DFT results

Formula; Space group; System; Method; Remark; Result; observed
NiCu₂Al₄; I4/mmm; point defect V_Cu⁰, supercell size: 28 atoms; HSE06; -; density of states within about 0.4 eV of the Fermi energy 0.202 states/eV per atom; -
BaMgF₄ (barium magnesium fluoride); Cmc2₁; -; LDA; doubtful: it includes the strain energy of another functional's geometry; E_form -3.92 eV/atom; -
BaGa2Al4; -; (110) film, about 9 Å thick (on the ordered crystal's own axes), with Si for the outermost Ga; optB88-vdW; doubtful; density of states within about 0.2 eV of the Fermi energy 0.263 states/eV per atom; -
MgSb₂F₈; C2/m; atomically thin sheet, number of layers: 1; rVV10; -; cleaving energy 0.51 J m⁻²; -
(100) BaZrIr surface; P4/nmm; 14.0 Å thick layer; r²SCAN+SOC; -; work function Φ 2.68 eV; -
InGa₂As₃; P4̄m2; point defect In_Ga⁰ (site 2 of 3), 24-atom cell, chemical potentials of the pure elements; HSE06; doubtful: it includes the strain energy of another functional's geometry; defect formation energy 0.29 eV; -
(110) RuRhAlSi surface; F4̄3m; 8.3 Å thick layer; PBEsol; -; work function Φ 4.97 eV; -
ScAlGe; P4/nmm; point defect Al_Ge⁰, supercell size: 24 atoms; HSE06; -; density of states within about 0.4 eV of the Fermi energy 0.398 states/eV per atom; -
BaCaSbBr; R3̄m; point defect Sbᵢ⁰, supercell size: 32 atoms; PBEsol; doubtful; calculated largest Eg near the Fermi energy 0.637 eV; -
CuGaTe₂ (copper gallium telluride); P3m1; -; r²SCAN; -; "unit-cell parameter a 4.265 angstrom; c-axis lattice parameter 7.002 angstrom; crystal density 5.849 g/cm^3; average nearest-neighbor distance 2.568 angstrom; shortest nearest-neighbor distance 2.540 angstrom"; CuGaTe2 (chalcopyrite, I-42d): density 5.99 g/cm³
alpha-lead(II) oxide; P4/nmm; point defect In_Pb, 1 in every 16 substituted; LDA; -; "net spin magnetization integrated over the cell 1 μB; largest single-site spin moment (m_max) 0.389 μB"; -
(110) Zr₂N surface; I4₁/amd; 7.9 Å thick layer; HSE06; -; density of states within about 0.2 eV of the Fermi energy 0.558 states/eV per atom; -
(100) Rh₂Cu₅ surface; C2/c; 11.4 Å thick layer; HSE06; -; calculated E_gap 0.00 eV; -
Rh4Ni; R-3m; -; MACE-MPA-0 (machine-learned potential); -; "arithmetic mean of the Voigt and Reuss shear moduli 131.2 GPa; E_Hill 337.9 GPa; single-crystal elastic constant C11 468.1 GPa; single-crystal elastic constant C12 181.1 GPa; single-crystal elastic constant C13 154.3 GPa; single-crystal elastic constant C33 467.7 GPa"; -
CuCoTiSe₄; Imma; -; r²SCAN; -; atomic volume 19.4 Å³/atom; -
ordered FeGa₀.₅Al₀.₅; P4/mmm; point defect V_Al⁰, supercell size: 32 atoms; r²SCAN; -; "density of states within about 0.4 eV of the Fermi energy 0.832 states/eV per atom; near-EF spin polarization -49.30 %; largest single-site spin moment (m_max) 2.515 μB"; -
ordered PbSnSe₀.₅Te₁.₂₅S₀.₂₅; C2/m; -; HSE06; -; atomic volume 31.1 Å³/atom; -
(001) IrBiO₄ surface; P2₁/c; 3.7 Å thick layer; r²SCAN+D3(BJ); -; valence band maximum below the vacuum level 5.49 eV; -
Au5BiS4; P-1; (100) surface, 8.1 Å film; r²SCAN+SOC; -; electron affinity χ 4.60 eV; -
ordered In₀.₅Ga₀.₅Te; -; atomically thin sheet; r²SCAN+D3(BJ); doubtful; valence band maximum below the vacuum level 5.64 eV; -
SrPdIn₂Ga₂; Cmc2₁; -; r²SCAN; -; incompressibility 57 GPa; -
(101̄0) Ca₂MgAg₃ surface; P3̄m1; 4.3 Å thick layer; HSE06; doubtful; work function Φ 3.05 eV; -
CsV₂S₂O; P4/mmm; point defect Fe_V, 1 in every 8 substituted; HSE06; -; "net spin magnetization integrated over the cell 0.995 μB; largest single-site spin moment (m_max) 3.441 μB"; -
(100) Pb₄CdS₃Se₂ surface; I4mm; 4.2 Å thick layer; PBEsol; -; calculated E_gap 1.68 eV; -
SnSSe; C2/c; sheet, 2 layers; r²SCAN+D3(BJ); -; valence band maximum below the vacuum level 6.59 eV; -
ZrScCo4Al2; P4/mmm; -; WC; doubtful: it includes the strain energy of another functional's geometry; E_form -0.45 eV/atom; -
ordered Ge₁.₇₅Si₀.₂₅C; P3m1; point defect Si_Ge⁰ (site 3 of 7), supercell size: 36 atoms; LDA; -; density of states within about 0.4 eV of the Fermi energy 0.177 states/eV per atom; -
TiAu₂Zn₂; Cmcm; -; vdW-DF-cx; doubtful: it includes the strain energy of another functional's geometry; E_form -0.32 eV/atom; -
ScRe2; P63/mmc; -; PBEsol; -; E_form -0.31 eV/atom; -
PdCo2Ta4Se12; -; neutral Se vacancy (site 6 of 6) in a sheet, 38-atom cell, from the pure elements; MACE-MPA-0 (machine-learned potential); -; defect formation energy 2.21 eV; -
D022 NbPd3; I4/mmm; -; LDA; -; density of states within about 0.4 eV of the Fermi energy 0.516 states/eV per atom; -
(110) TaWCr₂ surface; Fm3̄m; 8.6 Å thick layer; MGGAC; -; density of states within about 0.2 eV of the Fermi energy 0.889 states/eV per atom; -